DFT results

Crystal; Space group; Case; Method; Result
Ba2CN2H2; P-3m1; -; rMGGAC; computed electronic band gap 3.44 eV
ZrCoPtAl; F-43m; -; r²SCAN; "theoretical density 9.876 g/cm3; average nearest-neighbor distance ⟨dNN⟩ 2.729 angstrom; lattice parameter a 6.302 angstrom; ⟨dNN⟩ (Zr site, 8-fold coordination) 2.729 angstrom"
Mg2Hg4SSe5; P3m1; -3% equibiaxial strain in (0001); r²SCAN; "lattice parameter a 4.167 angstrom; unit-cell parameter c 21.55 angstrom; theoretical density 6.549 g/cm3; average nearest-neighbor distance ⟨dNN⟩ 2.581 angstrom; minimum first-shell distance around Se 2.555 angstrom; longest Se bond length in the first coordination shell 2.658 angstrom"
KU2Te6; Immm; +0.75% uniaxial strain along [001]; WC; magnetic moment per atom 0.42 μ_B/atom
Ni3PtAu2Cu9; Cm; -; HSE; computed electronic band gap 0.00 eV
Hf2Sn3Se10; C2/m; +1.5% equibiaxial strain in (001); vdW-DF2; computed electronic band gap 0.00 eV
SnMo2S5Te; P3m1; -; PBEsol+DMFT; "largest paramagnetic-state d-shell local moment at long times 0.087 Bohr magnetons; largest instantaneous d-shell magnetic moment 1.767 Bohr magnetons; mass enhancement factor 1.101"
NbPt3; Pm-3m; ε_[001] = -1.5%, uniaxial; SOGGA; "density of states within about 0.2 eV of the Fermi energy 1.313 states/eV per atom; mean Fermi speed 2.591 10⁵ m/s; strain energy per atom 2.380 meV atom⁻¹; uniaxial stress σ (positive in tension) -3.315 GPa"